Computed values

| compound | symmetry | theory | result |
|---|---|---|---|
| Eu₂MnH₆ | P3̄m1, No. 164 | hybrid DFT (HSE06) | largest spin moment on one atom 6.811 μB |
| PdN₂F₁₄ | I4/m, No. 87 | r2SCAN+D3(BJ) | volume 12.4 Å³/atom |